DFT results

1. amorphous Ru37Ta37N26 with one Ta atom replaced by In, mean over sites: PBEsol on r2SCAN geometries (remark: not checked against measurements; a learned potential made the glass; some hops differ from the host atom's; only 1 site gave a value; sites were chosen for an easy hop of the host's atom) vacancy binding energy, Eb, with a neighbouring Ta vacancy (positive if attractive) 0.29 eV, difference in vacancy-mediated diffusion activation energy from Ta self-diffusion, taken as barrier difference less vacancy binding energy -1.28 eV
2. Ir on Ta's site in amorphous Ta4N5, mean over sites: PBEsol on r2SCAN geometries (remark: not checked against measurements; a learned potential made the glass; some hops differ from the host atom's; only 2 sites gave a value; sites were chosen for an easy hop of the host's atom) vacancy binding energy, Eb, with a neighbouring Ta vacancy (positive if attractive) -0.67 eV
3. amorphous TaC with one Ta atom replaced by Pt, mean over sites: RPBE on r2SCAN geometries (remark: not checked against measurements; a learned potential made the glass; some hops don't start from their lowest state; only 2 sites gave a value; sites were chosen for an easy hop of the host's atom) vacancy binding energy, Eb, with a neighbouring Ta vacancy (positive if attractive) -0.16 eV
4. Bi on Ta's site in amorphous Ta50Si20N30, mean over sites: PBEsol on r2SCAN geometries (remark: not checked against measurements; a learned potential made the glass; some hops differ from the host atom's; sites were chosen for an easy hop of the host's atom) vacancy binding energy, Eb, with a neighbouring Ta vacancy (positive if attractive) 1.07 eV